DFT results

trigonal Cd3HgS3Se (P3m1) was studied in Stillinger-Weber (force field), where its average volume per atom equals 25.6 Å³ per atom.
Within r2SCAN meta-GGA, orthorhombic TaWN2 (Pmn21) is found to have an average volume per atom of 12.3 Å³ per atom.